- tetragonal Zn₄AgCa₂Ge₃ (No. 115): r²SCAN density of states within about 0.4 eV of the Fermi energy 0.247 states/eV per atom
- orthorhombic Cd₂Re₃Mn₃Ge₄ (No. 65): optB86b-vdW density of states within about 0.4 eV of the Fermi energy 0.746 states/eV per atom, spin polarisation near the Fermi level -15.73 %, highest spin moment of any atom 2.807 μ_B
- α-molybdenum diboride (No. 191), fluorine-on-boron substitution, 1-in-16 replacement: HSE density of states within about 0.4 eV of the Fermi energy 0.331 states/eV per atom
- trigonal ordered Ba₀.₂₅Ca₀.₇₅Al₂ (No. 156), hafnium-on-calcium substitution (next to 12 Al, 3 Ba and 1 Ca), 1-in-9 replacement: GGA-PBEsol density of states within about 0.4 eV of the Fermi energy 0.507 states/eV per atom
- Y2RuFe3 (P63/mmc): r²SCAN density of states within about 0.4 eV of the Fermi energy 0.710 states/eV per atom, spin polarisation near the Fermi level -44.75 %, highest spin moment of any atom 2.786 μ_B
- tetragonal AgAuZr₂ (No. 123), neutral zirconium vacancy, 32-atom supercell: r2SCAN+SOC density of states within about 0.4 eV of the Fermi energy 1.008 states/eV per atom
- Au4InBiSb2 (I4/mmm): r2SCAN+SOC density of states within about 0.4 eV of the Fermi energy 0.461 states/eV per atom
- cubic In₁₅YP₁₆ (No. 229): r2SCAN+SOC density of states within about 0.4 eV of the Fermi energy 0.441 states/eV per atom